Calculated properties

Compound; Symmetry; System; Theory; Remark; Result
clean β-Si3N4(10-10) surface; -; "C atom (bonded to 3 H and Si; C-Si 1.86 Å) of intact adsorbed SiMe3Cl, coverage = 0.76/nm2"; PBEsol ΔSCF on r²SCAN+rVV10 geometries; "its lab check passed, but had no case like this; at best metastable, as a reacted form is lower"; C 1s BE (vs. E_vac of the adsorbate-free surface, one-point calibration to experiment) 291.02 eV
CHOH adsorbed on the Ru(10-15) surface with 1.8 preadsorbed Cp ligands per nm²; -; A = 1.69 nm²; rev-vdW-DF2; "this method missed its lab check on clean surfaces; the clean surface's cell may differ in width"; change in adsorption energy relative to the clean surface (positive = weaker binding) -0.06 eV
transition state of the gas-phase abstraction Rh(EtCp)(chd) + OH → Rh(cyclo[C(CHCH3)CHCHCHCH])(chd) + H2O; -; "doublet path; chd: 1,3-cyclohexadiene"; ωB97X-D3(BJ); -; "absolute frequency of the imaginary mode 205 cm⁻¹; Hirshfeld partial charge summed over the first reactant's atoms 0.04 e; α minus β electron population on the first reactant's atoms 0.24"
monoclinic Ga2O3; -; Pd substituting for Ga, charge 0, spin 1/2, on the Ga site with 6 O at a mean 2.00 Å, about C1 symmetry, nucleus: O with 2 Ga at 1.84 to 1.95 Å and 1 Pd at 2.02 Å, 2.02 Å from the atom with the most spin; HSE06; -; atomic p spin population ρ_p (PAW sphere) 0.023 electrons
amorphous In-Ga-Zn oxide (In:Ga:Zn = 1:1:4); -; "O atom (of a hydroxyl; neighbours Zn at 2.03 Å (which has 4 O), Zn at 2.04 Å (4 O), Zn at 2.14 Å (4 O); H at 0.985 Å; 0.98 Å from the defect) at interstitial H (charge -1; as a hydroxyl; nearest metals Zn at 2.5 Å, Zn at 2.5 Å, Zn at 2.5 Å, Zn at 2.8 Å and Ga at 3.2 Å)"; LAK on r²SCAN geometries; "such values missed their lab check; a learned potential made the glass; it may ionize in a larger cell; metals trap two of the electrons, and in HSE06 such forms are almost never as stable as charge +1"; "¹⁷O C_Q -5.26 MHz; η_Q 0.23"
clean Co(0001); -; O atom (bonded to H and C, and to Co of the surface) of intact adsorbed CF3COOH, coverage = 1.19/nm2; r²SCAN ΔSCF on r²SCAN+rVV10 geometries; not checked against measurements; "O 1s BE shift (adsorbate-free surface WF added, ref. O bound to H and C in CF3COOH gas) -3.32 eV; initial-state part of the O 1s shift (relative to O bonded to H and C in gaseous CF3COOH, after adding the adsorbate-free surface's work function) -0.15 eV; final-state (screening) part of the O 1s shift (relative to O bonded to H and C in gaseous CF3COOH, after adding the adsorbate-free surface's work function) -3.17 eV"
the aqueous cleavage of the Si-Si bond of Si(SiH3)2(OH)-SiH3 (a cluster model of silicon) by OH⁻; -; 6 further explicit waters, etchant at 1 mol/L, associative path; ωB97M-V/SMD//B3LYP-D4; this method missed its lab check; "E_el(reactant complex) − E_el(separated reactants) -83.2 kJ/mol; E_elec rel. to isolated reactants (TS1, Si-O formation/H transfer) -29.6 kJ/mol; E_el(INT1, adduct) − E_el(separated reactants) -54.4 kJ/mol; relative electronic energy of TS2 (Si–Si scission, separated reactants = 0) -39.1 kJ/mol; ΔE_elec of INT2 (bond broken, new group on the center) vs. separated reactants -58.1 kJ/mol; third-step (H transfer) transition-state electronic energy relative to the reactants at infinite separation -45.7 kJ/mol"
polar orthorhombic (Pca21) HfO2 with Mg on 3.12% of the cation sites and Nb on 6.25% of the cation sites; -; stress-free, one quasi-random Hf29Nb2MgO64 cell; r2SCAN; not checked against measurements; "lattice constant a 5.242 angstrom; cell length b 5.016 angstrom; cell parameter c 5.051 angstrom"
CH3OH* → CH3O* + H* on EtCp-precovered Ir(111) (1.9 EtCp/nm²); -; A = 1.61 nm²; r²SCAN+rVV10//rev-vdW-DF2; not checked against measurements; reaction energy E_rxn, non-interacting separate adsorbates 0.07 eV
ZnTe (F-43m) with I on 6.25% of the Te sites (1.1×10²¹ cm⁻³); -; periodic array of neutral dopants, at the undoped r2SCAN+rVV10 lattice, no spin-orbit coupling; HSE06 on r²SCAN geometries; not checked against measurements; "free electrons per dopant 1; theoretical E_C − E_V of the undoped host 2.283 eV"
sinoite (Si2ON2); -; F substituting for N; r²SCAN with HSE06 band edges; "the host's gap may be too narrow; the carriers probably lie mostly on the host's atoms"; "(0/2−) transition level above the valence band 4.79 eV; (0/2−) transition level below the conduction band 1.82 eV"
bare Ge(100) in the p(2×2) buckled-dimer reconstruction; -; Cl atom (bonded to Ge of the surface) of the adsorbed product of the step TiCl4 → TiCl3* + Cl*, coverage = 0.78/nm2; r²SCAN ΔSCF on r²SCAN+rVV10 geometries; "its lab check passed, but had no case like this; the product may have lower forms"; Cl 2p3/2 BE (vs. E_vac of the adsorbate-free surface, one-point calibration to experiment) 202.99 eV
monoclinic (P21/c) ZrO2 with Y on 12.5% of the cation sites and compensating vacancies on 3.12% of the O sites; -; clamped to the polar phase's (001) plane at 0% biaxial strain, in its own lowest orientation, one quasi-random Zr28Y4O62 cell; r²SCAN+rVV10; not checked against measurements; "orientationally averaged static dielectric constant, clamped cell 19.2; clamped out-of-plane static dielectric constant with the long axis normal to the film and the 2-fold axis in-plane 16.7; ε_∞ (mean) 4.72; minimum principal value of the static relative permittivity tensor at fixed strain 16.5; intermediate principal static dielectric constant (strain-clamped) 20.2; largest eigenvalue of the static dielectric tensor at fixed strain 21.0"
wurtzite AlN(0001) capacitor with Ru(0001) electrodes under short-circuit boundary conditions; -; 8 cation planes thick, hcp Ru strained to fit the film, abrupt single-domain model, with 1/3 H added for each outermost cation at its top interface, polarized toward the top interface; PBEsol on r²SCAN+rVV10 geometries; "not checked against measurements; includes any change in the interface's reconstruction"; energy change from the stoichiometric interface, relative to H2 at 0 K, uncorrected -0.42 eV per H added
C₃-back-bonded Si dangling bond near the polar-face interfaces of nitrided SiO2 with 4H-SiC; -; 0.7 Å into the 4H-SiC from interface 1, the Si face, (0001), of 4H-SiC against nitrided SiO2, total charge 0, reaction: Si-H + HF → Si-F + H2; HISS; "one path at one site in one model; not checked against measurements"; forward activation energy 1.88 eV
zinc-blende GaP; F-43m; O on P's site next to a vacancy of Ga, charge -1, spin 1/2, about C1 symmetry, nucleus: P with 4 Ga at 2.36 to 2.41 Å, 7.44 Å from the atom with the most spin; HSE06; the isotropic part lacks core polarization; "eigenvalue of A(³¹P) closest to zero 16.6 MHz; intermediate-magnitude principal value of the ³¹P hyperfine tensor 17.4 MHz; largest-magnitude principal value of the ³¹P hyperfine tensor 55.0 MHz"
amorphous In-Ga-Zn oxide (In:Ga:Zn = 5:1:6); -; "O atom (neighbours Zn at 2.00 Å (which has 4 O), In at 2.09 Å (4 O), Zn at 2.11 Å (4 O), In at 2.30 Å (6 O); 2.69 Å from the defect) at an O vacancy (charge +2; the missing O was bonded to 2 In and 2 Zn; nearest metals Zn at 2.1 Å, In at 2.2 Å, In at 2.3 Å, Zn at 2.4 Å and Zn at 3.2 Å)"; r²SCAN ΔSCF; "not checked against measurements; a learned potential made the glass; without the cell's charged background, about 0.2 eV higher per unit of positive charge"; O 1s core-level shift (CLS) from the mean O binding energy in the pristine film 0.56 eV
excess Mo atom in non-crystalline ZrO2; -; q = +5 e, Fermi level in mid-gap, arithmetic mean over the global-minimum sites of the cells; r2SCAN; "not checked against measurements; a learned potential made the glass"; "E_sol (ref. bulk Mo) -0.25 eV; solution energy with a gas-phase Mo atom as reference -5.86 eV"
cubic Ru1 Si1; Pm-3m, #221; B in an interstitial position next to a vacant Ru site; PBEsol; not checked against measurements; "formation energy relative to the most stable B site in the extreme Ru-rich limit, where a native defect has zero formation energy 2.86 eV; formation energy relative to the most stable B site in the extreme Si-rich limit, where a native defect has zero formation energy 0.00 eV; ΔE_f relative to the most stable B site (midpoint chemical potentials) 1.31 eV"
bilayer of MoSiGeN4 (N-Si-N-Mo-N-Ge-N from the bottom) midway between AbBcBbA BaAcAaB and AbBcBbA CbBaBbC stacking; -; stacking sequence read from the bottom up, capital letters denote anions; HSE06-D3(BJ) on r²SCAN+rVV10 geometries; not checked against measurements; electrostatic potential offset between vacuum plateaus (top minus bottom) -1073.6 mV
reaction Ti(N(CH3)2)2Cl2* → Ti(N(CH3)2)2Cl* + Cl* on Al-terminated γ-TiAl(110) precovered with 7.3 Cl per nm²; -; A = 1.37 nm²; harmonic transition-state theory on rev-vdW-DF2; "this method missed its lab check on clean surfaces' barriers; the surface itself rearranges; the layer rearranges into a lower form than its reference; the layer has a lower arrangement that the search missed; the saddle has no imaginary mode on a rigid slab; counts from the reactant's rearranged layer; the top may be too high, as its layer is in a higher form than the reactant's; the search may have missed a lower arrangement of the layer; may include a further rebuilding of the surface; the layer is metastable; may be too fast, as any rise to the separated fragments isn't counted"; "base-10 logarithm of the forward reaction rate constant in s⁻¹ at 200 °C 1.2; base-10 logarithm of the forward reaction rate constant in s⁻¹ at 300 °C 2.3; base-10 logarithm of the forward reaction rate constant in s⁻¹ at 400 °C 3.1"
the gas-phase oxidative addition Ir(hfac)(CO) + CH3CH2I → Ir(C2H5)(hfac)I(CO); -; hfac: hexafluoroacetylacetonate; ωB97X-D3(BJ); -; "S(TS) − S(separated reactants) at 298 K and 1 bar on the singlet spin surface -183.6 J/(mol K); zero-point vibrational energy contribution to the enthalpy of activation from separated reactants along the singlet path -1.2 kJ/mol"
hydroxylated hexagonal La2O3(0001), with 10.0 OH per nm²; -; "band of the antisymmetric Hf-O stretch of O bonded to Hf and three La (mixed with the antisymmetric La-O stretch of O bonded to Hf and three La; one mode per cell) at the reacting site after the step O-H* + O-HfCl3* → (O)2HfCl2* + HCl (earlier: HfCl4 binds at O-H and loses Cl as HCl), 1.2 nm² cell"; rev-vdW-DF2; "not checked against measurements; one of several forms of this termination; the product may have lower forms; less sure, as it couples to atoms that were held"; absolute IR intensity A per cell (E-field perpendicular to the surface) 0.0 km/mol
aqueous conversion of [Pb(C2H7O7P2)(H2O)4]⁺ (distorted pentagonal pyramidal, singlet, ligand bound by 2 phosphoryl O, protonated at alcohol O and phosphoryl O ×3) to [Pb(C2H7O7P2)(H2O)2]⁺ (seesaw, singlet, ligand bound by 2 phosphoryl O, protonated at alcohol O and phosphoryl O ×3); -; "balanced by liquid water; ligand, in any protonation state: 1-hydroxyethane-1,1-diphosphonate"; LC-ωPBE-D3(BJ)/SMD//B3LYP-D4 with no outer waters; not checked against measurements; ΔG°(25 °C) -16.8 kJ/mol